DFT results

According to PBEsol on r2SCAN+rVV10 geometries, yttrium replacing hafnium paired with a vacancy of oxygen at the 180-degree domain wall on (010) in polar orthorhombic (Pca21) Hf0.5Zr0.5O2 (wall propagation by O passage through the cation plane, tetragonal mode flipped with zero polar-layer shift (local Pbca stacking), (001)-layered cations, total defect charge +1, sites (0, 0, 0) and (-0.25, -0.25, -0.25) of the nonpolar prototype cell, 3-fold O site, areal pair density 1/(53 Å²)) (remark: not checked against measurements) has a domain-wall propagation barrier in the absence of the defect, at equal wall area of 0.729 eV.
At the r2SCAN on r2SCAN+rVV10 geometries level, La in place of Hf paired with a vacancy of O at the 180° domain wall on (010) in polar orthorhombic (Pca21) HfO2 (with the tetragonal pattern kept and the polar layers in register, charge +1, defect at (0, 0, 0) and (-0.25, -0.25, -0.25) of the non-polar parent's cell, 3-fold O site, one defect per 53 Å² of wall, wall moving with oxygen staying in its cation tetrahedron) (remark: not checked against measurements) shows a domain-wall propagation barrier in the absence of the defect, at equal wall area of 0.282 eV.